DFT results

crystal, space group, case, theory, remark, result
B2 ruthenium monoaluminide, "Pm-3m, No. 221", chromium-for-ruthenium substitution (Cr_Ru), RPBE, not checked against measurements, "principal value of the isotropic elastic dipole tensor, P (positive = expansive) 1.9 eV"
diamond cubic elemental silicon, "Fd-3m, No. 227", "hafnium interstitial (Hf_i), minimum-energy geometry along the jump path", HSE06, the same calculation in r2SCAN missed its lab check, isotropic elastic dipole in charge state +1 with the Fermi level at the VBM (positive for lattice expansion) 8.5 eV
alpha-elemental tantalum, -, substitutional cadmium (Cd_Ta), r²SCAN, the same calculation in PBEsol missed its lab check, "principal value of the isotropic elastic dipole tensor, P (positive = expansive) 2.1 eV"
fcc nickel, -, substitutional indium (In_Ni), RPBE, this method missed its lab check, "principal value of the isotropic elastic dipole tensor, P (positive = expansive) 10.4 eV"
diamond (carbon), -, "substitutional zinc (Zn_C), lowest-energy structure taken separately for each charge", HSE06, -, isotropic elastic dipole in charge state -2 with the Fermi level at the VBM (positive for lattice expansion) 30.9 eV
3C-carborundum, -, "titanium interstitial (Ti_i), minimum-energy geometry along the jump path", HSE06, not checked against measurements, isotropic elastic dipole in charge state +4 with the Fermi level at the VBM (positive for lattice expansion) 23.6 eV
zinc-blende SiGe, -, "mercury-for-silicon substitution (Hg_Si), chemically ordered alloy, most stable configuration at every charge state", r²SCAN, not checked against measurements, isotropic elastic dipole in charge state -2 with the Fermi level at the VBM (positive for lattice expansion) 6.0 eV
fluorite-type nickel disilicide, -, silicon-on-nickel antisite (Si_Ni), r²SCAN, not checked against measurements, "principal value of the isotropic elastic dipole tensor, P (positive = expansive) 9.7 eV"
B1 magnesium monoxide, -, "gallium-for-magnesium substitution (Ga_Mg), lowest-energy structure taken separately for each charge", r²SCAN, not checked against measurements, isotropic elastic dipole in charge state +1 with the Fermi level at the VBM (positive for lattice expansion) -0.5 eV
Nb, Im-3m, Sb on Nb's site, PBEsol, this method missed its lab check, "principal value of the isotropic elastic dipole tensor, P (positive = expansive) 2.7 eV"
rock-salt titanium(III) nitride, "Fm-3m, No. 225", "helium interstitial (He_i), minimum-energy geometry along the jump path", RPBE, not checked against measurements, "principal value of the isotropic elastic dipole tensor, P (positive = expansive) 10.9 eV"
β-nickel monoaluminide, -, platinum-for-aluminum substitution (Pt_Al), r²SCAN, not checked against measurements, "principal value of the isotropic elastic dipole tensor, P (positive = expansive) 3.0 eV"